First-principles data

crystal & symmetry & system & functional & remark & result \\
\hline
a-InGaZnO$_4$ (cooling rate 270 K/ps) & - & O atom (bonded to 4 Zn at 1.87 to 1.94 Å), defect-free, quenched sample 5 & LAK on r2SCAN geometries & such values missed their lab check; a learned potential made the glass & C_Q(¹⁷O) 0.66 MHz \\
bare Ir(111) & - & Cl atom (in C2H6ClSi; bonded to Si, and to Ir of the surface) of reacted SiMe2Cl2 (split into C2H6ClSi (on Ir) and Cl (on Ir)), coverage 0.98 per nm² & PBEsol ΔSCF on r2SCAN+rVV10 geometries & not checked against measurements; other products may be lower & core-level Cl 2p3/2 binding-energy shift (relative to Cl bonded to Si in gaseous SiMe2Cl2, after adding the adsorbate-free surface's work function) -1.37 eV \\
wurtzite aluminum nitride & P6$_3$mc & Al-site Mo, charge +1, 2 unpaired electrons, no free-carrier scattering, 1e20 defects/cm³ & PBEsol (partly with r2SCAN force constants) + T-matrix and Boltzmann transport & the same calculation in r2SCAN missed its lab check on dopants that give free carriers; leaves out scattering by the defect's spin or reorientation & mean phonon-defect scattering rate τ⁻¹ at 2 THz from the mass perturbation V$_M$ alone 1.2 ns⁻¹; mean phonon-defect scattering rate τ⁻¹ at 3 THz from the mass perturbation V$_M$ alone 9.4 ns⁻¹; mean phonon-defect scattering rate τ⁻¹ at 4 THz from the mass perturbation V$_M$ alone 69 ns⁻¹; mean phonon-defect scattering rate τ⁻¹ at 6 THz from the mass perturbation V$_M$ alone 140 ns⁻¹; mean phonon-defect scattering rate τ⁻¹ at 8 THz from the mass perturbation V$_M$ alone 64 ns⁻¹; mean phonon-defect scattering rate τ⁻¹ at 12 THz from the mass perturbation V$_M$ alone 60 ns⁻¹ \\
hydrogen interstitial defect in amorphous In-Ga-Zn oxide of metal composition In:Ga:Zn = 1:4:1 & - & 174-atom sample no. 7, Fermi level at the conduction band minimum, against ½H2 & hybrid DFT (HSE06) & a learned potential made the glass; the activation energy is too high, to judge by measurements & sum of the lowest formation energy and the long-range migration barrier, charge +1 0.62 eV \\
aqueous conversion of [Ta(C4H5NO4)(OH)3] (distorted octahedral, singlet, ligand bound by 1 amine N and 2 carboxyl O) to [Ta(C4H6NO4)(OH)4(H2O)] (octahedral, singlet, ligand bound by 1 carboxyl O, protonated at amine N) & - & balanced by liquid water; ligand, in any protonation state: L-aspartate & r2SCAN-D4/SMD//B3LYP-D4 with no outer waters & not checked against measurements & ΔG°(25 °C) 10.6 kJ mol⁻¹ \\
Langmuir-Hinshelwood step O* + C5H5* → OH* + cyclo[CCHCHCHCH]* on the (0001) facet of Ru & - & - & r2SCAN+rVV10//rev-vdW-DF2 & the same calculation in rev-vdW-DF2 missed its lab check & activation energy relative to the separately adsorbed reactants 1.85 eV \\
cyclo[CH(SiCl)CHCHCHCH] adsorbed on Si-terminated TiSi(210) (axes b < c < a) & - & - & rev-vdW-DF2 & - & minimum adsorbate–surface Cl–Ti distance 2.54 Å; shortest adsorbate-surface Si-Si bond length 2.37 Å; minimum adsorbate–surface Si–Ti distance 2.47 Å; d(Cl–Si) in the adsorbate 2.28 Å; d(Si–C) in the adsorbate 1.97 Å; maximum C-C bond length within the adsorbate 1.49 Å \\
gas-phase dissociative ionization e⁻ + Al(SiMe3)Cl2 → AlCl2 + SiMe3⁺ + 2 e⁻ & - & - & CCSD(T)//ωB97X-D3(BJ) & not checked against measurements & reaction threshold energy from thermochemistry at 0 K 9.39 eV \\
NiAl (110) surface, bare before adsorption, with 8.7 × 10¹⁴ O atoms/cm² adsorbed & - & reaction O(g) → O(surface), 0.92 nm² cell & RPBE//r2SCAN+rVV10 & r2SCAN+rVV10 missed its lab check; a rebuilt layer, which a real surface needn't reach; r2SCAN+rVV10's magnetism here may be an artefact & mean reaction energy between zero coverage and this coverage -6.08 eV \\
Mo(CH3NCH2) adsorbed on Si-terminated Mo3Si(110) & - & - & optB88-vdW//rev-vdW-DF2 & the same calculation in rev-vdW-DF2 missed its lab check & formation energy relative to Mo(s), CH$_4$(g), NH$_3$(g) and H$_2$(g) 2.12 eV \\
third transition state in the aqueous cleavage of the Si-N bond of SiF3-NH2 (a cluster model of silicon nitride) by HF with H3O⁺ & - & 3 further explicit waters, etchant at 1 mol/L, its parts already together, associative path; at this point: Si-N breaks and 2 H transfers & ωB97M-V/SMD//B3LYP-D4 & - & Wiberg index of the scissile Si–N bond to the leaving group 0.09; net atomic charge of the silicon centre from intrinsic atomic orbitals 2.06 e; partial charge on the leaving nitrogen from intrinsic atomic orbital analysis -0.84 e \\
dissociative electron capture by gaseous MoI$_5$ to give MoI$_4$ + I⁻ & - & - & PBE0-D3(BJ)//ωB97X-D3(BJ) & not checked against measurements & reaction threshold energy from thermochemistry at 0 K -2.23 eV \\
Si(100)-(2×1), with one H on each dimer atom & - & etch step H2O2(g) → H2O (near the surface, with no covalent bond to it) + O (on its neighbour Si and the site's own Si), with the surface's Si-Si (the named bond) parted (the first reaction of H2O2 near the Si-Si back bond of (*Si)SiF3; once the site has reacted with 2 HF), 1.18 nm² cell & HSE06-D3(BJ)//r2SCAN+rVV10 & not checked against measurements & E$_{ads}$ before reaction (negative = bound) -0.30 eV; reaction energy referenced to the separated reactants -5.54 eV \\
non-crystalline In-Zn oxide of metal composition In:Zn = 1:3 & - & O atom (bonded to 2 In and 2 Zn; 3.58 Å from the defect) at an O vacancy (charge 0; the missing O was bonded to 1 In and 3 Zn; nearest metals Zn at 1.7 Å, In at 1.9 Å, Zn at 1.9 Å, Zn at 2.2 Å and Zn at 3.0 Å) & LAK on r2SCAN geometries & such values missed their lab check; a learned potential made the glass; it may ionize in a larger cell; the sign means little, as η is near 1 & C_Q(¹⁷O) -3.50 MHz \\
amorphous organosilicate dielectric (SiCOH) with a CH$_2$ bridge fraction of 0.25 (model composition Si$_{32}$C$_{16}$O$_{48}$H$_{32}$) & - & reaction Si-C + H2 → Si-H + H-C of one molecule with one Si-C bond, at one 1.87 Å bond picked for a low product, with the attacked Si bonded to 2 O and 2 C, and the leaving C to 2 H and 2 Si at angles of 107°, 111° and 116° to the bond & rev-vdW-DF2 on r2SCAN+rVV10 geometries & the same calculation in r2SCAN+rVV10 missed its lab check on reaction energies; the glass is a bond-switching model & net reaction energy E$_{rxn}$ (reference: molecule in vacuum and empty glass matrix, negative values favorable) -0.11 eV \\
dried amorphous SiO2, with strained, exposed Si and 1.4 free OH per nm² & - & reaction BCl3 → BCl2* + Cl*, 1.45 nm² cell, gas at 10 Pa & transition-state theory on HSE06-D3(BJ)//r2SCAN+rVV10 & r2SCAN+rVV10 missed its lab check on sticking probabilities; one patch of a glass that a learned potential made; the product can fall back, so it assumes a further step that takes 1 s; the slab has a lower form & log10(net TOF / s⁻¹) at 150 °C, without competing reactions 2.9; log10(net TOF / s⁻¹) at 250 °C, without competing reactions 2.4; log10(net TOF / s⁻¹) at 350 °C, without competing reactions 2.1; log10(net TOF / s⁻¹) at 450 °C, without competing reactions 1.0 \\